formula & symmetry & system & method & result & observed \\
\hline
Cs9Rb10In(N3)20 & P1 & - & r2SCAN+rVV10 & density 3.25 g/cm³; energy above competing phases 27 meV/atom; cohesive energy 4.03 eV/atom & - \\
RhGeP & P2$_1$/c, no. 14 & - & r²SCAN & density 7.27 g/cm³; cohesive energy 4.74 eV/atom; states at Fermi level 0.205 per eV per atom & - \\
Sr$_3$Th$_6$Sn$_2$Bi$_3$Sb$_4$ & P31m, no. 157 & - & r2SCAN+rVV10 & density 8.03 g/cm³; energy above competing phases 12 meV/atom; cohesive energy 4.89 eV/atom; states at Fermi level 0.24 per eV per atom & - \\
TbSbTe & P4/nmm, no. 129 & - & r2SCAN+rVV10 & density 8.07 g/cm³; energy above competing phases -83 meV/atom; states at Fermi level 0.18 per eV per atom & - \\
LiCuSc$_2$Se$_4$ & P2$_1$/m, no. 11 & - & r²SCAN & density 4.68 g/cm³; energy above competing phases 45 meV/atom; cohesive energy 4.47 eV/atom & - \\
Bi7Te5 & P-3m1 & - & r2SCAN+D4 & density 8.31 g/cm³; energy above competing phases 33 meV/atom; states at Fermi level 0.31 per eV per atom & - \\
Ca$_6$Sc$_2$O$_9$ & P$\bar{3}$m1, no. 164 & - & r²SCAN & density 3.58 g/cm³; energy above competing phases 41 meV/atom; cohesive energy 6.09 eV/atom & - \\
CaY$_2$O$_4$ & Pnma, no. 62 & - & r²SCAN & density 4.85 g/cm³; energy above competing phases 61 meV/atom; cohesive energy 6.71 eV/atom & - \\
Cd$_3$ZnTe$_4$ & P$\bar{4}$3m, no. 215 & - & r2SCAN+rVV10 & density 5.77 g/cm³; energy above competing phases 8 meV/atom; cohesive energy 2.47 eV/atom & - \\
Ca$_4$MgTe$_3$Se$_2$ & C2/m, no. 12 & - & r²SCAN & density 4.18 g/cm³; energy above competing phases 60 meV/atom; cohesive energy 4.05 eV/atom & - \\
FeNi8Ga3 & P4/mmm & - & r²SCAN & density 9.05 g/cm³; energy above competing phases 16 meV/atom; cohesive energy 4.47 eV/atom; states at Fermi level 0.50 per eV per atom & - \\
LuNi$_3$Rh$_3$As$_4$ & P$\bar{6}$m2, no. 187 & - & r²SCAN & density 10.05 g/cm³; energy above competing phases 43 meV/atom; cohesive energy 4.80 eV/atom; states at Fermi level 0.30 per eV per atom & - \\
Nb$_6$O & P4$_2$/mnm, no. 136 & - & r²SCAN & density 8.20 g/cm³; energy above competing phases 78 meV/atom; cohesive energy 6.48 eV/atom; states at Fermi level 0.62 per eV per atom & - \\
Ag$_2$ZrSiO$_5$ & Pnma, no. 62 & spin polarization neglected & r²SCAN & density 6.00 g/cm³; cohesive energy 5.63 eV/atom & - \\
NiIr$_4$ & I4/m, no. 87 & - & r²SCAN & density 20.23 g/cm³; energy above competing phases 17 meV/atom; cohesive energy 6.62 eV/atom; states at Fermi level 1.01 per eV per atom & - \\
Sr2Nb6OF16 & I4/m & - & r²SCAN & density 4.75 g/cm³; energy above competing phases 93 meV/atom; cohesive energy 5.50 eV/atom & - \\
Y$_7$H$_2$O$_7$F$_5$ & R3, no. 146 & - & r²SCAN & density 5.05 g/cm³; energy above competing phases 8 meV/atom; cohesive energy 6.45 eV/atom & - \\
Cu$_{18}$O$_{17}$(O$_2$) & P1, no. 1 & - & r2SCAN+U+rVV10 & density 6.31 g/cm³; energy above competing phases 52 meV/atom & - \\
Zr$_6$Pd$_{16}$Si$_7$ & R3m, no. 160 & - & r²SCAN & density 8.91 g/cm³; energy above competing phases 178 meV/atom; cohesive energy 5.27 eV/atom; states at Fermi level 0.47 per eV per atom & - \\
Ta16CsC8P4Se8 & P-6m2, No. 187 & - & r²SCAN & density 9.47 g/cm³; energy above competing phases -1 meV/atom; cohesive energy 6.93 eV/atom; states at Fermi level 0.26 per eV per atom & - \\
ScZr$_3$N & Pm$\bar{3}$m, no. 221 & - & r²SCAN & density 5.80 g/cm³; energy above competing phases 105 meV/atom; cohesive energy 5.95 eV/atom; states at Fermi level 0.89 per eV per atom & - \\
PtAlGeIrTe$_2$ & P2$_1$/c, no. 14 & - & r2SCAN+D4 & density 10.07 g/cm³; energy above competing phases 77 meV/atom & - \\
Sc$_4$Sn$_3$ & I$\bar{4}$3d, no. 220 & - & r2SCAN+rVV10 & density 5.38 g/cm³; cohesive energy 4.65 eV/atom; states at Fermi level 0.177 per eV per atom & - \\
HfAs$_2$O$_7$ & Pa$\bar{3}$, no. 205 & - & r²SCAN & density 4.34 g/cm³; energy above competing phases 41 meV/atom; cohesive energy 5.23 eV/atom & - \\
InWO$_4$F & C2/c, no. 15 & - & r²SCAN & density 5.55 g/cm³; energy above competing phases 23 meV/atom; cohesive energy 5.52 eV/atom & - \\
VCoB$_3$ & Cmcm, no. 63 & - & PBEsol & density 6.19 g/cm³; energy above competing phases -4 meV/atom; states at Fermi level 0.34 per eV per atom & - \\
Li$_2$(NH$_3$)Te & P2$_1$/c, no. 14 & - & vdW-DF3-opt2 & density 2.72 g/cm³; energy above competing phases 6 meV/atom & - \\
Os$_4$GeSi$_3$ & R3, no. 146 & - & r²SCAN & density 13.81 g/cm³; energy above competing phases 54 meV/atom; cohesive energy 6.49 eV/atom & - \\
CoSc$_2$O$_4$ & Fd$\bar{3}$m, no. 227 & - & r2SCAN+U+rVV10 & density 4.26 g/cm³; energy above competing phases 43 meV/atom & - \\
BeO & R3m & - & r²SCAN & density 3.03 g/cm³; energy above competing phases -2962 meV/atom; cohesive energy 6.30 eV/atom & BeO (alpha, hexagonal, P63mc): density 3 g/cm³; BeO (hexagonal, P63mc): cohesive energy 6.0403 eV per atom (0 K) \\
RhPb & P6/mmm, no. 191 & - & r²SCAN & density 12.29 g/cm³; energy above competing phases 9 meV/atom; cohesive energy 4.28 eV/atom; states at Fermi level 0.32 per eV per atom & - \\
LiGeSe$_2$ & P2$_1$/c, no. 14 & - & r2SCAN+D4 & density 3.99 g/cm³; energy above competing phases 40 meV/atom & LiGeSe2 (triclinic): density 4.255 g/cm³ (calculated from lattice parameters, X-ray) \\